clean TiN(100), reaction PhNMe2 → C8H10N* + H* (by C-H scission, on the surface's metal atoms; PhNMe2 = N,N-dimethylaniline), in-plane cell area 1.16 nm² by r2SCAN+rVV10 => q_Bader of the reacting Ti atom at the transition state 1.84 e, q_Bader of the reacting C atom at the transition state -0.24 e, q_Bader of the reacting H atom at the transition state -0.27 e